Calculations on an O atom (neighbours Ga at 1.89 Å (which has 5 O), In at 2.09 Å (5 O), In at 2.16 Å (4 O); 2.68 Å from the defect) at an O vacancy (charge +1; the missing O was bonded to 1 In and 2 Ga; nearest metals In at 2.1 Å, Ga at 2.1 Å, Ga at 2.8 Å, Ga at 3.2 Å and Ga at 3.3 Å) in a-In–Ga–Zn–O with cation ratio In:Ga:Zn = 1:3:2 with DFT (r2SCAN) (remark: a learned potential made the glass; it may ionize in a larger cell; this form is never the stable one in HSE06) yield a s-orbital spin population in the atom's PAW sphere of 0.012 electrons and an α minus β p-electron population in the atom's PAW sphere of 0.039 electrons.
Calculations on an O atom (neighbours Ga at 1.79 Å (which has 3 O), Zn at 1.92 Å (4 O), In at 2.15 Å (5 O); 2.66 Å from the defect) at an O vacancy (charge +1; the missing O was bonded to 1 In and 2 Ga; nearest metals Ga at 1.9 Å, In at 2.2 Å, Ga at 2.6 Å, Zn at 3.2 Å and Zn at 3.3 Å) in low-density a-InGaZnO4 (ρ = 4.75 g/cm³) with DFT (r2SCAN) (remark: a learned potential made the glass; this form is never the stable one in HSE06) yield a s-orbital spin population in the atom's PAW sphere of 0.006 electrons and an α minus β p-electron population in the atom's PAW sphere of 0.056 electrons.
Calculations on a Zn atom (neighbours O at 1.88, 1.92 and 2.03 Å; H at 1.72 Å; nearest metal Zn at 2.69 Å; 1.72 Å from the defect) at an O vacancy holding two H (charge +1; as two H on metals; the missing O was bonded to 4 Zn; nearest metals Zn at 1.8 Å, Zn at 2.1 Å, Zn at 2.5 Å, Zn at 2.8 Å and Ga at 3.4 Å) in a-In–Ga–Zn–O with cation ratio In:Ga:Zn = 1:3:6 with LAK on r2SCAN geometries (remark: a learned potential made the glass; the structure isn't a minimum in HSE06; this form is never the stable one in HSE06) yield a s-orbital spin population in the atom's PAW sphere of -0.005 electrons, an α minus β p-electron population in the atom's PAW sphere of 0.004 electrons and a d-projected spin population within the atomic PAW sphere of 0.031 electrons.
With HSE06 on r2SCAN geometries, we obtain for a Ga atom (neighbours O at 1.87, 1.91 and 1.95 Å; nearest metal Ga at 3.17 Å; 1.51 Å from the defect) with the most spin in its sphere at an O vacancy (charge +1; the missing O was bonded to 2 Ga and 1 Zn; nearest metals Ga at 1.5 Å, Zn at 2.3 Å, Ga at 2.4 Å, Ga at 3.0 Å and Ga at 3.1 Å) in amorphous gallium zinc oxide with an atomic Ga:Zn ratio of 2:1 (remark: a learned potential made the glass; this form is never the stable one in HSE06) a s-orbital spin population in the atom's PAW sphere of 0.166 electrons, an α minus β p-electron population in the atom's PAW sphere of 0.113 electrons and a d-projected spin population within the atomic PAW sphere of 0.007 electrons.
Calculations on a Ga atom (neighbours O at 1.83, 1.83 and 1.86 Å; nearest metal Ga at 3.09 Å; 1.72 Å from the defect) at an O vacancy (charge +1; the missing O was bonded to 1 In and 2 Ga; nearest metals Ga at 1.7 Å, In at 1.9 Å, Ga at 2.6 Å, Ga at 3.3 Å and In at 3.4 Å) in amorphous indium gallium oxide with an atomic In:Ga ratio of 1:1 with LAK on r2SCAN geometries (remark: a learned potential made the glass; this form is never the stable one in HSE06) yield a s-orbital spin population in the atom's PAW sphere of 0.042 electrons, an α minus β p-electron population in the atom's PAW sphere of 0.074 electrons and a d-projected spin population within the atomic PAW sphere of 0.012 electrons.
With DFT (r2SCAN), we obtain for an O atom (neighbours Zn at 2.05 Å (which has 5 O), Zn at 2.21 Å (4 O), In at 2.23 Å (6 O), In at 2.37 Å (6 O); 2.5 Å from the defect) at interstitial H (charge 0; as H on metal; nearest metals Zn at 1.7 Å, In at 2.2 Å, Zn at 2.6 Å, Ga at 3.0 Å and Ga at 3.2 Å) in amorphous In-Ga-Zn oxide (In:Ga:Zn = 5:1:3) (remark: a learned potential made the glass; the structure isn't a minimum in HSE06; this form is never the stable one in HSE06) a s-orbital spin population in the atom's PAW sphere of 0.005 electrons and an α minus β p-electron population in the atom's PAW sphere of 0.131 electrons.
Calculations on a Zn atom (neighbours O at 1.89, 1.95 and 1.99 Å; nearest metal In at 2.80 Å; 1.53 Å from the defect) at an O vacancy (charge +1; the missing O was bonded to 1 In and 2 Zn; nearest metals Zn at 1.5 Å, In at 2.0 Å, Zn at 2.6 Å, Zn at 3.3 Å and Zn at 3.4 Å) in a-In–Ga–Zn–O with cation ratio In:Ga:Zn = 2:1:3 with DFT (r2SCAN) (remark: a learned potential made the glass; it may ionize in a larger cell; this form is never the stable one in HSE06) yield a s-orbital spin population in the atom's PAW sphere of 0.015 electrons, an α minus β p-electron population in the atom's PAW sphere of 0.022 electrons and a d-projected spin population within the atomic PAW sphere of 0.017 electrons.
With LAK on r2SCAN geometries, we obtain for an O atom (neighbours Ga at 1.80 Å (which has 4 O), Ga at 1.83 Å (3 O); 2.72 Å from the defect) at an O vacancy holding one H (charge 0; as H on metal; the missing O was bonded to 3 Ga; nearest metals Ga at 1.7 Å, Ga at 1.9 Å, Ga at 2.1 Å, Ga at 3.4 Å and Ga at 3.5 Å) in amorphous gallium zinc oxide with an atomic Ga:Zn ratio of 5:1 (remark: a learned potential made the glass; it may ionize in a larger cell; this form is never the stable one in HSE06) a s-orbital spin population in the atom's PAW sphere of 0.014 electrons and an α minus β p-electron population in the atom's PAW sphere of 0.076 electrons.
With LAK on r2SCAN geometries, we obtain for a Zn atom (neighbours O at 1.89, 1.92, 2.10, 2.23 and 2.31 Å; nearest metal Ga at 2.78 Å; 6.88 Å from the defect) at an O vacancy holding one H (charge 0; as H on metal; the missing O was bonded to 2 Ga and 1 Zn; nearest metals Zn at 1.6 Å, Ga at 1.8 Å, Zn at 3.0 Å, Ga at 3.0 Å and Zn at 3.4 Å) in amorphous Ga-Zn oxide (Ga:Zn = 1:2) (remark: a learned potential made the glass; this form is never the stable one in HSE06) a s-orbital spin population in the atom's PAW sphere of -0.002 electrons, an α minus β p-electron population in the atom's PAW sphere of -0.001 electrons and a d-projected spin population within the atomic PAW sphere of 0.001 electrons.
Calculations on an In atom (neighbours O at 2.05, 2.10, 2.11, 2.18 and 2.38 Å; nearest metal In at 3.10 Å; 3.86 Å from the defect) at an O vacancy (charge +1; the missing O was bonded to 2 In and 1 Ga; nearest metals In at 1.8 Å, In at 2.1 Å, Ga at 2.3 Å, In at 3.0 Å and Ga at 3.4 Å) in amorphous In-Ga-Zn oxide (In:Ga:Zn = 3:2:1) with LAK on r2SCAN geometries (remark: a learned potential made the glass; it may ionize in a larger cell; this form is never the stable one in HSE06) yield a s-orbital spin population in the atom's PAW sphere of 0.002 electrons, an α minus β p-electron population in the atom's PAW sphere of 0.000 electrons and a d-projected spin population within the atomic PAW sphere of 0.000 electrons.
Calculations on an O atom (neighbours Zn at 1.96 Å (which has 4 O), Zn at 1.97 Å (4 O), Zn at 2.00 Å (5 O), Zn at 2.03 Å (5 O); 2.54 Å from the defect) at interstitial H (charge 0; as H on metal; nearest metals Zn at 1.8 Å, Zn at 2.4 Å, Zn at 2.4 Å, Zn at 2.7 Å and Zn at 3.1 Å) in a-In–Ga–Zn–O with cation ratio In:Ga:Zn = 1:1:2 with DFT (r2SCAN) (remark: a learned potential made the glass; this form is never the stable one in HSE06) yield a s-orbital spin population in the atom's PAW sphere of 0.004 electrons and an α minus β p-electron population in the atom's PAW sphere of 0.071 electrons.
With LAK on r2SCAN geometries, we obtain for an O atom (neighbours Ga at 1.86 Å (which has 3 O), Ga at 1.88 Å (4 O), Ga at 1.90 Å (5 O); 2.98 Å from the defect) at an O vacancy (charge +1; the missing O was bonded to 4 Ga; nearest metals Ga at 1.8 Å, Ga at 2.2 Å, Ga at 2.2 Å, Ga at 2.3 Å and Ga at 3.4 Å) in amorphous Ga2O3 (remark: a learned potential made the glass; this form is never the stable one in HSE06) a s-orbital spin population in the atom's PAW sphere of 0.004 electrons and an α minus β p-electron population in the atom's PAW sphere of 0.056 electrons.
With LAK on r2SCAN geometries, we obtain for a Ga atom (neighbours O at 1.81, 1.84, 1.85 and 1.87 Å; nearest metal Zn at 3.07 Å; 2.66 Å from the defect) at interstitial H (charge 0; as H on metal; nearest metals Ga at 1.7 Å, Ga at 2.7 Å, In at 2.9 Å, Ga at 3.0 Å and Ga at 3.1 Å) in a-In–Ga–Zn–O with cation ratio In:Ga:Zn = 1:2:1 (remark: a learned potential made the glass; this form is never the stable one in HSE06) a s-orbital spin population in the atom's PAW sphere of -0.002 electrons, an α minus β p-electron population in the atom's PAW sphere of -0.004 electrons and a d-projected spin population within the atomic PAW sphere of 0.001 electrons.
With LAK on r2SCAN geometries, we obtain for an In atom (neighbours O at 2.06, 2.08, 2.11, 2.15 and 2.44 Å; nearest metal In at 3.26 Å; 5.48 Å from the defect) at an O vacancy holding one H (charge 0; as H on metal; the missing O was bonded to 2 In and 1 Ga; nearest metals Ga at 1.9 Å, In at 2.2 Å, In at 2.3 Å, In at 3.4 Å and In at 3.5 Å) in amorphous indium gallium oxide with an atomic In:Ga ratio of 2:1 (remark: a learned potential made the glass; this form is never the stable one in HSE06) a s-orbital spin population in the atom's PAW sphere of 0.002 electrons, an α minus β p-electron population in the atom's PAW sphere of 0.000 electrons and a d-projected spin population within the atomic PAW sphere of 0.000 electrons.
Calculations on a Ga atom (neighbours O at 1.80, 1.83 and 1.84 Å; nearest metal Ga at 3.06 Å; 1.93 Å from the defect) with the most spin in its sphere at an O vacancy (charge +1; the missing O was bonded to 2 Ga and 1 Zn; nearest metals Ga at 1.8 Å, Ga at 1.9 Å, Zn at 2.1 Å, Ga at 3.2 Å and In at 3.5 Å) in amorphous In-Ga-Zn oxide (In:Ga:Zn = 10:1:1) with HSE06 on r2SCAN geometries (remark: a learned potential made the glass; it may ionize in a larger cell; this form is never the stable one in HSE06) yield a s-orbital spin population in the atom's PAW sphere of 0.038 electrons, an α minus β p-electron population in the atom's PAW sphere of 0.058 electrons and a d-projected spin population within the atomic PAW sphere of 0.014 electrons.
Calculations on an O atom (neighbours Zn at 2.09 Å (which has 4 O), In at 2.14 Å (3 O), In at 2.18 Å (6 O), In at 2.26 Å (6 O); 3.02 Å from the defect) at an O vacancy (charge +1; the missing O was bonded to 3 In; nearest metals In at 2.0 Å, In at 2.1 Å, In at 2.9 Å, In at 3.2 Å and In at 3.7 Å) in amorphous In-Zn oxide (In:Zn = 2:1) with HSE06 on r2SCAN geometries (remark: a learned potential made the glass; it may ionize in a larger cell; this form is never the stable one in HSE06) yield a s-orbital spin population in the atom's PAW sphere of 0.007 electrons and an α minus β p-electron population in the atom's PAW sphere of 0.036 electrons.